Calculated properties

RPBE ΔSCF on r²SCAN+rVV10 geometries gives a C atom (in C2H5; bonded to 3 H and C) of the adsorbed product of the step ZnEt2 → ZnEt* + Et* on W(110) slab with a p(2×1) array of O adatoms in threefold-coordinated hollows (½ monolayer) (θ = 0.88 nm⁻²) (remark: its lab check passed, but had no case like this; the product may have lower forms) a C 1s BE (vs. EF, one-point calibration to experiment) of 284.20 eV.

rev-vdW-DF2 predicts that the reaction MoO2F2* → MoOF2* + O* on Mo(110) precovered with 10.7 CO per nm² (1.12 nm² cell) (remark: this method missed its lab check on clean surfaces' barriers; the layer rearranges into a higher form than its reference, and a lower one may exist) has an Ea from the adsorbed reactant of 1.13 eV.

PBEsol ΔSCF on r²SCAN+rVV10 geometries predicts that a surface In atom (bonded to 5 O, and to Cl of the adsorbate; 0.8 Å below the adsorbate-free surface's top heavy atom) beside reacted ZrCl4 (split into Cl3Zr (on In and O) and Cl (on In)) on clean (111) facet of bixbyite-structured In₂O₃ (θ = 0.56 nm⁻²) (remark: its lab check passed, but had no case like this; other products may be lower) has a binding energy offset of the indium 3d5/2 photoemission peak from the substrate's own peak of -0.06 eV.

r2SCAN predicts that a Ga atom (bonded to 4 O; 3.14 Å from the defect) at an O vacancy (charge 0; the missing O was bonded to 1 In and 2 Ga; nearest metals In at 1.7 Å, Ga at 1.8 Å, Ga at 2.8 Å, Ga at 3.1 Å and In at 3.3 Å) in non-crystalline In-Ga oxide of metal composition In:Ga = 1:2 (remark: not checked against measurements; a learned potential made the glass; includes a lasting rearrangement of the glass; with the core hole its sign may differ) has a Ga 1s binding energy shift in the initial-state approximation, relative to the Ga mean in the pristine film of -0.40 eV and an initial-state Ga 1s core-level binding energy shift relative to the same atom in the defect-free structure of -0.28 eV.

harmonic transition-state theory on rev-vdW-DF2 predicts that bond scission in AlH(CH₃)₂* to give AlH(CH₃)* and CH₃* on Al-terminated Al₃Ta(110) with a pre-existing I adlayer of 5.7 atoms per nm² (periodic surface cell of 1.4 square nanometres) (remark: this method missed its lab check on clean surfaces' barriers; the layer rearranges into a higher form than its reference, and a lower one may exist; any barrier to entering the layer is left out; only an estimate, as no saddle converged; further bonds break past the saddle) has a decadic logarithm of the reactive sticking coefficient at 300 °C in the absence of blocking by the layer of 0.0.

HSE06 predicts that N on O's site with added F near the interface of amorphous Al2O3 on amorphous InGaZnO4 (6.5 Å into the amorphous InGaZnO4 from interface 1) (remark: one site in one model; includes a wider rearrangement of the stack; not checked against measurements) has an energy released on binding a free F atom, with the defect in charge state +2 both before and after of 3.76 eV.

r²SCAN-D4//ωB97X-D3(BJ) gives the product complex formed when Mo(N(CH₃)₂)4 is silylated by SiH₂Cl₂ in the gas phase to Mo(N(CH₃)₂)3(SiHCl₂) and HN(CH₃)₂ (spin-zero state) (remark: not checked against measurements) a ΔH_298 with respect to the isolated reactants of -18.2 kJ/mol.

ωB97M-V//ωB97X-D3(BJ) predicts that the gas-phase dissociative ionization e⁻ + ZrH(iPr)3 → ZrH(iPr)2 + iPr⁺ + 2 e⁻ (remark: not checked against measurements) has a thermochemical reaction threshold ΔE(0 K) of 9.99 eV.